reaction Co(Me-amd)2(g) + 1/2 CH3OH(g) → Co(s) + 4 HCN(g) + 1/2 CO(g) + 4 CH4(g), Me-amd: N,N'-dimethylacetamidinate
functional: ωB97M(2) with measured sublimation enthalpies
remark: the same calculation in ωB97M-V missed its lab check
reaction enthalpy ΔH at T = 298 K: 1.46 eV

reaction Ru(C6H6)(chd)(g) + 6 Al(C2H5)3(g) → RuAl6(s) + 2 C6H6(g) + 9 C2H4(g) + 9 C2H6(g) + H2(g), chd: 1,3-cyclohexadiene
functional: ωB97M-V with measured sublimation enthalpies and rev-vdW-DF2's formation energy of the solid
remark: this method missed its lab check
reaction enthalpy ΔH at T = 298 K: -1.75 eV

reaction MoCp(CO)2(NO)(g) + 29/10 CH3OH(g) → Mo(s) + 4/5 CpH(g) + 59/10 HCHO(g) + 1/2 N2(g)
functional: CCSD(T) with measured sublimation enthalpies
reaction enthalpy ΔH at T = 298 K: 2.67 eV

reaction NiCp(NO)(g) + 22/5 O2(g) → Ni(s) + 4 CO2(g) + CO(g) + 17/10 H2(g) + 1/2 N2(g) + 4/5 H2O(g)
functional: ωB97M-V with measured sublimation enthalpies
remark: this method missed its lab check
reaction enthalpy ΔH at T = 298 K: -21.82 eV

reaction Ni(CH2CHCH2)2(g) + 3 [Al(CH3)2Cl]2(g) → NiAl(s) + 2 Al(CH2CHCH2)(CH3)2(g) + 3 Al(CH3)Cl2(g) + 5 CH3(g)
functional: CCSD(T) with measured sublimation enthalpies and rev-vdW-DF2's formation energy of the solid
reaction enthalpy ΔH at T = 298 K: 11.14 eV

reaction 9 Cu(P(CH3)3)(acac)(g) + 13 Al(C2H5)3(g) → Cu9Al4(s) + 9 Al(C2H5)2(acac)(g) + 9 P(CH3)3(g) + 21 C2H4(g) + 21/2 H2(g), acac: acetylacetonate
functional: CCSD(T) with measured sublimation enthalpies and rev-vdW-DF2's formation energy of the solid
reaction enthalpy ΔH at T = 298 K: -6.08 eV

reaction Ti(N(CH3)2)4(g) + 2 SiH2Cl2(g) → TiSi2(s) + 2 HN(CH3)2(g) + 2 CH3NCH2(g) + 4 HCl(g)
functional: ωB97M-V with measured sublimation enthalpies and rev-vdW-DF2's formation energy of the solid
remark: this method missed its lab check
reaction enthalpy ΔH at T = 298 K: 4.39 eV

reaction 3 Mo((CH3)3CN)2(N(CH3)2)2(g) + 5 SiCl4(g) → Mo3Si(s) + 6 CH3C(CH2)CH3(g) + 6 CH3NCH2(g) + 4 SiCl2(g) + 3 N2(g) + 12 HCl(g)
functional: ωB97M-V with measured sublimation enthalpies and rev-vdW-DF2's formation energy of the solid
remark: this method missed its lab check
reaction enthalpy ΔH at T = 298 K: 19.06 eV

the reaction WBr5(g) + 9/2 SiH3CH3(g) → WSi2(s) + 5/2 SiBr2(g) + 27/4 H2(g) + 9/2 CH3(g)
functional: CCSD(T) with measured sublimation enthalpies and rev-vdW-DF2's formation energy of the solid
reaction enthalpy ΔH at T = 298 K: 8.02 eV

the reaction W(C6H6)2(g) + 18 CH3CH(CH3)OH(g) → W(s) + 18 CH3C(CH3)O(g) + 12 CH4(g)
functional: CCSD(T) with measured sublimation enthalpies
reaction enthalpy ΔH at T = 298 K: -2.31 eV

reaction 1/2 [Cu(Me-amd)]2(g) + 1/2 CH3CH2OH(g) → Cu(s) + HMe-amd(g) + 1/2 CH3CHO(g), HMe-amd: N,N'-dimethylacetamidine, Me-amd: N,N'-dimethylacetamidinate
functional: ωB97M-V with measured sublimation enthalpies
remark: this method missed its lab check
reaction enthalpy ΔH at T = 298 K: -0.28 eV

reaction Cu(hfac)2(g) + 3 AlH3(N(CH3)3)(g) → CuAl(s) + 2 AlH2(hfac)(g) + 3 N(CH3)3(g) + 5/2 H2(g), hfac: hexafluoroacetylacetonate
functional: ωB97M-V with measured sublimation enthalpies and rev-vdW-DF2's formation energy of the solid
remark: this method missed its lab check
reaction enthalpy ΔH at T = 298 K: -2.99 eV

reaction Ru(dmbd)(CO)3(g) + 2 HCHO(g) → Ru(s) + 3 C2H2(g) + 5 CO(g) + 4 H2(g), dmbd: 2,3-dimethylbutadiene
functional: ωB97M-V with measured sublimation enthalpies
remark: this method missed its lab check
reaction enthalpy ΔH at T = 298 K: 8.35 eV

the reaction NbH3Cp2(g) + 4 SiH3Cl(g) → NbSi2(s) + 2 CpH(g) + 2 SiH2Cl2(g) + 9/2 H2(g)
functional: CCSD(T) with measured sublimation enthalpies and rev-vdW-DF2's formation energy of the solid
reaction enthalpy ΔH at T = 298 K: -1.19 eV

reaction 5 Ti(C6H6)2(g) + 3 SiH3CH3(g) → Ti5Si3(s) + 10 C6H6(g) + 3/2 C2H4(g) + 6 H2(g)
functional: CCSD(T) with measured sublimation enthalpies and rev-vdW-DF2's formation energy of the solid
reaction enthalpy ΔH at T = 298 K: -3.44 eV

reaction 2 Ni(dmap)2(g) + SiH3CH3(g) → Ni2Si(s) + 2 Hdmap(g) + 2 CH3N(CH3)CH2C(CH3)O(g) + 3/2 H2(g) + CH3(g), Hdmap: 1-dimethylamino-2-propanol, dmap: 1-dimethylamino-2-propoxide
functional: ωB97M(2) with measured sublimation enthalpies and rev-vdW-DF2's formation energy of the solid
remark: the same calculation in ωB97M-V missed its lab check
reaction enthalpy ΔH at T = 298 K: 2.09 eV

reaction Ru(EtCp)2(g) + AlH3(N(CH3)3)(g) → RuAl(s) + 3/2 CH3CCH(g) + 23/4 C2H4(g) + HCN(g)
functional: CCSD(T) with measured sublimation enthalpies and rev-vdW-DF2's formation energy of the solid
reaction enthalpy ΔH at T = 298 K: 5.44 eV

reaction 2 Ni(tmeda)Cl2(g) + 13/3 Al(CH3)3(g) → Ni2Al3(s) + 4/3 AlCl3(g) + 2 tmeda(g) + 13/4 C2H4(g) + 13/2 CH4(g), tmeda: tetramethylethylenediamine
functional: CCSD(T) with measured sublimation enthalpies and rev-vdW-DF2's formation energy of the solid
reaction enthalpy ΔH at T = 298 K: -5.10 eV

reaction 2 MoOCl4(g) + 2/3 Si3H8(g) → MoSi2(s) + MoO2Cl2(g) + 3 Cl2(g) + 8/3 H2(g)
functional: ωB97M(2) with measured sublimation enthalpies and rev-vdW-DF2's formation energy of the solid
remark: the same calculation in ωB97M-V missed its lab check
reaction enthalpy ΔH at T = 298 K: 3.37 eV

net reaction Rh(CH2CHCH2)(CO)2 (gas) + 7/2 O3 (gas) ⟶ Rh (solid) + 5 CO2 (gas) + 5/2 H2O (gas)
functional: ωB97M(2) with measured sublimation enthalpies
remark: the same calculation in ωB97M-V missed its lab check
reaction enthalpy ΔH at T = 298 K: -30.48 eV

reaction 5 MoH2Cp2(g) + 3/2 Si2Cl6(g) + 29/2 H2(g) → Mo5Si3(s) + 5 CpH(g) + 25/2 C2H4(g) + 9 HCl(g)
functional: ωB97M(2) with measured sublimation enthalpies and rev-vdW-DF2's formation energy of the solid
remark: the same calculation in ωB97M-V missed its lab check
reaction enthalpy ΔH at T = 298 K: 4.45 eV

reaction 2 Ru(Me-amd)2(CO)2(g) + 3 SiH4(g) → Ru2Si3(s) + 4 CH3NCCH2(g) + 2 C2H4(g) + 4 CO(g) + 4 H2(g) + 4 NH3(g), Me-amd: N,N'-dimethylacetamidinate
functional: CCSD(T) with measured sublimation enthalpies and rev-vdW-DF2's formation energy of the solid
reaction enthalpy ΔH at T = 298 K: 3.99 eV

reaction TaH3Cp2(g) + 2 SiH4(g) → TaSi2(s) + 5 C2H2(g) + 11/2 H2(g)
functional: CCSD(T) with measured sublimation enthalpies and rev-vdW-DF2's formation energy of the solid
reaction enthalpy ΔH at T = 298 K: 8.34 eV